* GaN (No. 186), recoiling N atom, wurtzite, coordinated by 4 Ga, 192-atom supercell at 0 K, recoil direction about 3° from [10-10] and 59° from the direction to a bonded neighbor, impact parameter 0.5 Å with the Ga atom 3.7 Å ahead, single trajectory at a recoil energy of 20.6 eV: r2SCAN molecular dynamics time of maximum E_pot 48.8 fs, displacement of the primary knock-on atom from its lattice site at maximum potential energy 3.13 Å, minimum Ga–Ga pair separation r_min attained in the simulation box 2.68 Å, d_min(Ga–N) reached in the cell 1.42 Å, minimum N–N pair separation r_min attained in the simulation box 1.35 Å
* the reaction RuOF4* → RuOF3* + F* on Ru(0001) precovered with 9.8 O per nm², 1.02 nm² cell: harmonic transition-state theory on optB88-vdW//rev-vdW-DF2 (remark: the same calculation in rev-vdW-DF2 missed its lab check on clean surfaces' barriers; the barrier may be too high, as the path starts above the reactants' lowest state; the layer rearranges into a higher form than its reference, and a lower one may exist; the path may rise further; only an estimate, as no saddle converged; may be too fast, as any rise to the separated fragments isn't counted) log10 of the probability of reaction per impinging gas molecule at 300 °C, provided the layer does not block it 0.0
* α-cristobalite SiO2(101) surface with 4.9 OCH3 groups per nm², C atom (in CH3; bonded to 3 H, and to C of the surface) of reacted InMe3 (split into C2H6In (on O) and C2H6 (with CH3 from the slab, with no bond to the surface)), surface coverage 0.61 nm⁻²: r2SCAN+rVV10 (remark: other products may be lower) bond length d(C-H) 1.09 Å, carbon–carbon bond length to the surface 1.52 Å, height relative to the topmost heavy atom of the surface before adsorption 1.5 Å
* half-monolayer O on Mo(110), (2×1) structure with O in threefold-coordinated hollow sites, one impact of a neutral 15 eV Ar atom, along the normal, aimed 0.1 Å from the highest Mo atom, closest distance of the line 1.77 Å to O 1.1 Å above the top and 1.78 Å to O 1.1 Å above the top, with the slab at 0 K, depths taken from the host's highest atom, positive beneath, negative above: r2SCAN molecular dynamics (remark: one trajectory, not a mean) projectile depth in the 1.3 fs snapshot -4.21 Å, projectile depth in the 8.9 fs snapshot -3.56 Å, projectile depth in the 16.6 fs snapshot -2.91 Å, projectile depth in the 24.7 fs snapshot -2.26 Å, projectile depth in the 36.3 fs snapshot -1.63 Å, projectile depth in the 51.4 fs snapshot -1.91 Å
* β-Si3N4(0001) with 6.0 NH2 and 6.0 NH per nm², band of the rock of CH3 bonded to N (mixed with the antisymmetric deformation of CH3 bonded to N; the highest in wavenumber of 3 such; one mode per cell) at the reacting site after the step N-H* + Mo(NtBu)2(NMe2)2 → N-Mo(NtBu)2(NMe2)* + HNMe2, 1.5 nm² cell: r2SCAN+rVV10 (remark: such values missed their lab check in r2SCAN+rVV10; the product may have lower forms) wave number (harmonic) 1263 1/cm
* monoclinic HfO2, Hf-site W paired with interstitial H (W_Hf–H_i), total spin moment of 1 μB in the +2 charge state and 2 μB in the +1 charge state, with a metastable structure in the +1 charge state: DD-r2SCAN (remark: the pair isn't bound at some charges; such values missed their lab check) vertical transition energy for radiative electron capture, initial charge state +2 1.95 eV, optical ionization energy (vertical) for electron detrapping from charge +1 4.00 eV
* CF3 on clean monoclinic ZrO2(-111), coverage 0.75 per nm², reacted: split into CF (on O) and 2 × F (on Zr), 2 C-F bonds opened: r2SCAN+rVV10 (remark: not checked against measurements; other products may be lower) reactive chemisorption energy, gas-phase reference (negative = exothermic) -3.01 eV
* pseudomorphic Si0.5Ge0.5/Si(001), Ge atom (bonded to 3 Si at 2.40 to 2.66 Å and 1 Ge at 2.45 Å; 2.1 Å from the defect's centre; 6.6 Å into the Si0.5Ge0.5 from the interface) at a Ge vacancy (charge -2; 7.8 Å into the Si0.5Ge0.5 from the interface) in a stack: r2SCAN ΔSCF on HSE06 geometries (remark: atoms' shifts narrowly missed their lab check; one small model of the interface) Ge 2p CLS vs. the same atom with the defect absent -0.85 eV
* A-La2O3, native O interstitial paired with a native O interstitial (O_i–O_i), charge -2, at a 6-fold site of O, C1 symmetry, local vibrational mode: the 6th highest of 6, mostly of atoms other than the defect's O and O: r2SCAN meta-GGA (remark: may lie within the host's longitudinal optical band) share of the mode's kinetic energy (on an O 2.65 Å from the defect's O, the 4th highest in share of 4 such) 0.02
* InAlP2 (P-4m2), Mg on In's site: HSE06 hybrid DFT shortest Mg–P separation, defect charge 0 2.48 Å, displacement of Mg from the lattice site in charge state 0 0.06 Å, shortest Mg–P separation, defect charge -1 2.51 Å, displacement of Mg from the lattice site in charge state -1 0.01 Å
* BN (F-43m), Ir on B's site: DD-RSH-CAM shortest Ir–N separation, defect charge +2 1.82 Å, displacement of Ir from the lattice site in charge state +2 0.02 Å, shortest Ir–N separation, defect charge +1 1.85 Å, displacement of Ir from the lattice site in charge state +1 0.09 Å, shortest Ir–N separation, defect charge 0 1.88 Å, displacement of Ir from the lattice site in charge state 0 0.00 Å
* a 5-atom Mn cluster on bare ZrN(100), unreacted with the surface: r2SCAN+rVV10 (remark: this method missed its lab check) energy of the heaped or upright form relative to the flat-lying form -0.63 eV
* Al-doped ZnSe (F-43m, 6.9×10²⁰ cm⁻³, 3.12% of Zn sites substituted), periodic neutral impurities, r2SCAN lattice of the undoped host, spin-orbit coupling neglected: HSE06 on r2SCAN geometries (remark: this method missed its lab check; the sampled k-points may miss some valleys) increase in the absorption threshold energy on adding the same number of electrons to the undoped host in jellium 1.273 eV, optical effective mass m*_opt of the dopant-free host with as many extra electrons and a uniform neutralizing background 0.364 m_0, unscreened plasma frequency of the undoped host with the same number of electrons in a jellium background 1.61 eV
* fluorine-doped GeO2 in the rutile (P42/mnm) structure (F on 3.12% of O sites, 2.2×10²¹ F atoms per cm³), periodic neutral impurities, r2SCAN lattice of the undoped host, spin-orbit coupling neglected: LAK on r2SCAN geometries (remark: not checked against measurements) Fermi level relative to the conduction band minimum of the undoped host at the same electron concentration with a jellium background 1.550 eV
* amorphous In-Ga oxide (In:Ga = 2:1), 108 O atoms, defect-free, quenched sample 3: r2SCAN meta-GGA (remark: not checked against measurements; a learned potential made the glass) average initial-state O 1s binding energy shift of the 3 atoms coordinated by 3 Ga, relative to the average over all O atoms 0.63 eV, average initial-state O 1s binding energy shift of the 31 atoms bonded to 2 In and 1 Ga, relative to the average over all O atoms -0.16 eV, average initial-state O 1s binding energy shift of the 6 atoms bonded to 2 In and 2 Ga, relative to the average over all O atoms 0.40 eV, average initial-state O 1s binding energy shift of the 7 atoms coordinated by 3 In, relative to the average over all O atoms -0.42 eV, average initial-state O 1s binding energy shift of the 31 atoms bonded to 3 In and 1 Ga, relative to the average over all O atoms 0.05 eV, average initial-state O 1s binding energy shift of the 16 atoms coordinated by 4 In, relative to the average over all O atoms 0.01 eV
* Al vacancy near the interface of Si3N4 on polar Al0.25Ga0.75N surfaces, Al0.25Ga0.75N (000-1) N-face against Si3N4, interface 2, 3.9 Å into Al0.25Ga0.75N, site bonded to 4 N: HSE06 hybrid DFT (remark: one site in one model) total spin magnetization in charge state +1 4 μ_B, shortest distance between N atoms on opposite sides of the vacancy, charge state +1 3.55 Å, peak single-atom spin from Hirshfeld population analysis, on N, in the +1 charge state 0.74 μ_B
* CH3CHNCH3 adsorbed on θ-CuAl2(101) (Al/Cu-terminated): optB88-vdW//rev-vdW-DF2 (remark: the same calculation in rev-vdW-DF2 missed its lab check) adsorbate binding energy (negative = attractive) -1.44 eV, formation energy E_f with respect to gaseous CH4, NH3 and H2 1.97 eV
* CH2CHCH2 adsorbed on silicon-terminated PtSi(011) (lattice axes b < a < c) with a precoverage of 12.7 Pt per nm², 1.58 nm² surface supercell: rev-vdW-DF2 (remark: the surface itself rearranges; the layer rearranges into a lower form than its reference; the layer has a lower arrangement that the search missed; the layer is metastable) total net Bader charge summed over the adsorbate atoms 0.00 e, ΔΦ (after minus before adsorption) -0.47 eV, highest harmonic wavenumber of the adsorbate 3039 1/cm
* bare Pd(111), ordered monolayer of the phosphonic acid C4H11O3P (R-PO(OH)2 → RPO3H* + ½ H2, R = butyl), 3.81 molecules per nm², 1 per cell: rev-vdW-DF2 (remark: r2SCAN+rVV10's magnetism here may be an artefact) total number of gauche linkages in the tails 0 per cell, mean number of adsorbate–substrate bonds 2 per molecule, avg. bond length, adsorbate O to substrate Pd 2.14 Å
* C-type Y2O3, Y-site Cu (Cu_Y), charge +1, spin 1/2, on the Y site with 6 O at a mean 2.28 Å, about C1 symmetry, nucleus: Cu with 4 O at 1.86 to 1.91 Å, part of the defect, 3.23 Å from the atom with the most spin: HSE06 hybrid DFT (remark: transition-metal guests' couplings missed their lab check) isotropic ⁶³Cu HFCC -3.88 MHz, dipolar ⁶³Cu hyperfine coupling A_dip (A∥ = A_iso + 2A_dip) 3.25 MHz
* Al3Sc (Pm-3m), randomly placed interstitial F atoms, 12.0 per 100 lattice sites: DFT (PBEsol) (remark: the interstitials may not be on their most stable site; not fully relaxed) typical spacing from one fluorine atom to the closest other fluorine atom 2.42 Å, typical separation of F from its nearest Sc neighbour 2.25 Å, typical separation of F from its nearest Al neighbour 1.89 Å, typical spacing from one scandium atom to the closest other scandium atom 4.05 Å, typical separation of Sc from its nearest Al neighbour 2.80 Å, typical spacing from one aluminum atom to the closest other aluminum atom 2.76 Å
* interstitial H near SiO2 on the (0001)/(000-1) faces of 4H-SiC, model 3, 4.9 Å into 4H-SiC from interface 1, Si face (0001) of 4H-SiC against SiO2, bonded to 1 C + 1 Si at charge +1 and to 3 Si at charge -1: HSE06 hybrid DFT (remark: one site in one model) total spin magnetization in charge state 0 1 μ_B, q_IAO(H), charge state 0 0.01 e, peak single-atom spin from Hirshfeld population analysis, on H, in the 0 charge state 0.27 μ_B
* abstraction Ru(CH2CHCHCH2)(PhEt)(g) + Br(g) → Ru(cyclo[C(CH2CH2)CHCHCHCHCH])(CH2CHCHCH2)(g) + HBr(g), PhEt: ethylbenzene: collision-limit rate theory on PBE0-D3(BJ)//ωB97X-D3(BJ) (remark: not checked against measurements; no saddle was found, and the real rate may be far lower; the pair may be trapped as a complex) log10 rate constant (upper bound, cm3 molecule-1 s-1, 100 °C, high-P limit) -15.1, log10 rate constant (upper bound, cm3 molecule-1 s-1, 200 °C, high-P limit) -13.5, log10 rate constant (upper bound, cm3 molecule-1 s-1, 300 °C, high-P limit) -12.4, log10 rate constant (upper bound, cm3 molecule-1 s-1, 400 °C, high-P limit) -11.6
* amorphous In-Ga-Zn oxide (In:Ga:Zn = 3:1:1), In atom (bonded to 5 O at 2.05 to 2.34 Å), defect-free, quenched sample 5: HSE06 on r2SCAN geometries (remark: such values missed their lab check, which had only other elements; a learned potential made the glass) C_Q (e²qQ/h) of ¹¹⁵In 269 MHz